First-principles data

RbK2LaCl6 in R3, +4.5% uniaxial strain along [0001], other dimensions held / DFT (PBEsol) / total (electronic + ionic) dielectric constant: 5.9
ordered Al₀.₅Sc₀.₅N in C2/m, (100) biaxial strain, ε = +1.5% / DFT (PBEsol) / total (electronic + ionic) dielectric constant: 53.1
LiRbGeF₆ in P312, strained +1.2% in shear between [0001] and [11̄00] / DFT (r2SCAN) / total (electronic + ionic) dielectric constant: 4.8
LiNa₂O₃ in Cm / DFT (r2SCAN) / total (electronic + ionic) dielectric constant: 5.1
ThNa₂Br₃Cl₃ in P31m / r2SCAN+D3(BJ)-ATM / total (electronic + ionic) dielectric constant: 5.0
TiSnO₃ in P2₁/m / DFT (PBEsol) / total (electronic + ionic) dielectric constant: 26.9
Sr₂SH₂ in P3̄m1 / DFT (PBEsol) / total (electronic + ionic) dielectric constant: 9.4
HfBa₂O₄ in I4/mmm / DFT (PBEsol) / total (electronic + ionic) dielectric constant: 35.9
Al₅N₂P₂As in Imm2 / r2SCAN+D4 / total (electronic + ionic) dielectric constant: 11.3
LuAsO₄ in P2/c, at the lattice parameters of LuVO₄ / DFT (PBEsol) / total (electronic + ionic) dielectric constant: 17.6
TiMgK₂Te₄ in I4̄2m / DFT (PBEsol) (remark: doubtful) / total (electronic + ionic) dielectric constant: 10.9
PbCd5S6 in R3 / DFT (r2SCAN) / total (electronic + ionic) dielectric constant: 10.3
Ba₃As₂P₄N₈O₆ in P1̄, +1.2% axial strain in the [001] direction / DFT (r2SCAN) / total (electronic + ionic) dielectric constant: 11.3
enargite-type Cu₃PS₄, (010) biaxial strain, ε = -0.5% / DFT (PBEsol) (remark: doubtful) / total (electronic + ionic) dielectric constant: 11.4
HfSrO₃ in Cmcm, (001) biaxial strain, ε = +1.5% / DFT (r2SCAN) / total (electronic + ionic) dielectric constant: 31.2 [expt.: unstrained HfSrO3 (Pnma): static permittivity 31 (ceramic, at 1 MHz)]
ScAg₂F₅ in Immm, under 1.5 GPa / DFT (r2SCAN) / total (electronic + ionic) dielectric constant: 8.8
Al₂MgO₄ spinel in Fd3̄m, +2% axial strain in the [110] direction / DFT (r2SCAN) / total (electronic + ionic) dielectric constant: 8.1 [expt.: unstrained Al2MgO4 (spinel, Fd-3m): static permittivity 8.4]
CaSr3S4 in P4/mmm / DFT-LDA / total (electronic + ionic) dielectric constant: 12.1
NaAsSe₂ in R3m / DFT (PBEsol) / total (electronic + ionic) dielectric constant: 59.0
Zn₅MgO₆ in P3̄m1 / DFT (PBEsol) (remark: doubtful) / total (electronic + ionic) dielectric constant: 23.0
Al2VAsO8 in F-43m / DFT (PBEsol) / total (electronic + ionic) dielectric constant: 12.0
InLiSe₂ in P4̄m2 / DFT (PBEsol) (remark: doubtful) / total (electronic + ionic) dielectric constant: 9.5 [expt.: InLiSe2 (orthorhombic, Pna21): static permittivity 8.5]
In₂Ba₃O₆ in I4/mmm, +2% biaxial strain parallel to (110), zero out-of-plane strain / DFT (PBEsol) / total (electronic + ionic) dielectric constant: 38.8
wurtzite BP in P63mc / SOGGA11 / total (electronic + ionic) dielectric constant: 9.6 [expt.: BP (phase not stated): static permittivity 11 (zero frequency)]